DFT results

formula & symmetry & system & functional & remark & result \\
\hline
ordered Si$_{0.5}$Ge$_{0.25}$Sn$_{0.25}$ & Cm & -1% biaxial strain in the (001) plane & GFN1-xTB (tight binding) & - & ΔE vs. the undeformed cell 2.308 meV per atom; mean in-plane stress σ$_∥$ (positive = tensile) -1.416 GPa \\
NbOCl$_3$ & P$\bar{4}$2$_1$m & +2.4% uniaxial strain along [100] & PET-OMat-S+D3(BJ) (machine-learned potential) & - & ΔE vs. the undeformed cell 0.436 meV per atom; σ$_{uniaxial}$ (tensile > 0) 0.234 GPa \\
PtHfS$_4$ & P2/m & +0.8% uniaxial strain along [001] & MACE-MPA-0+D3(BJ) (machine-learned potential) & - & ΔE vs. the undeformed cell 0.328 meV per atom; σ$_{uniaxial}$ (tensile > 0) 0.650 GPa \\
Heusler TiFe2Sn & Fm-3m & -0.5% biaxial strain in the (001) plane & PBEsol & - & ΔE vs. the undeformed cell 1.048 meV per atom; mean in-plane stress σ$_∥$ (positive = tensile) -1.997 GPa \\
Co3NiSi8 & R-3m & -3% biaxial strain in the (0001) plane, other dimensions held & GFN1-xTB (tight binding) & - & ΔE vs. the undeformed cell 28.55 meV per atom; mean in-plane stress σ$_∥$ (positive = tensile) -12.03 GPa \\
hcp Cd & P6$_3$/mmc & +1% biaxial strain in the (0001) plane & MACE-MPA-0 (machine-learned potential) & - & ΔE vs. the undeformed cell 0.758 meV per atom; mean in-plane stress σ$_∥$ (positive = tensile) 0.438 GPa \\
InGaAl2O6 & R3 & +4.5% uniaxial strain along [1-100], other dimensions held & MACE-MPA-0 (machine-learned potential) & - & ΔE vs. the undeformed cell 20.31 meV per atom; σ$_{uniaxial}$ (tensile > 0) 13.65 GPa \\
CdSnO3 & R32 & -1.5% biaxial strain in the (0001) plane & PBE+D3(BJ) & - & ΔE vs. the undeformed cell 5.298 meV per atom; mean in-plane stress σ$_∥$ (positive = tensile) -4.238 GPa \\
wurtzite ZnO & P6$_3$mc & +1.5% biaxial strain in the (0001) plane, other dimensions held & Tersoff (force field) & - & ΔE vs. the undeformed cell 5.277 meV per atom; mean in-plane stress σ$_∥$ (positive = tensile) 4.640 GPa \\
ordered InSb$_{0.5}$As$_{0.5}$ & P$\bar{4}$m2 & +3% biaxial strain in the (001) plane, other dimensions held & PBE & - & ΔE vs. the undeformed cell 15.66 meV per atom; mean in-plane stress σ$_∥$ (positive = tensile) 2.389 GPa \\
ordered Ge$_{0.75}$Si$_{1.25}$C & Pm & +1.6% biaxial strain in the (100) plane & PBE & doubtful & ΔE vs. the undeformed cell 3.376 meV per atom \\
NiHfSi$_2$ & Pmn2$_1$ & +0.75% biaxial strain in the (001) plane & PET-OMat-S (machine-learned potential) & - & ΔE vs. the undeformed cell 1.204 meV per atom; mean in-plane stress σ$_∥$ (positive = tensile) 1.761 GPa \\